Computed values

A (001) film of Co5 Ni2 (film thickness ~11 Å, {210}-oriented with respect to the parent cubic axes, Ru in place of the outermost Co) was studied in hybrid DFT (HSE06) (remark: doubtful: the run may have ended in a false, metastable or unconverged electronic or spin state), where its work function equals 4.0 eV.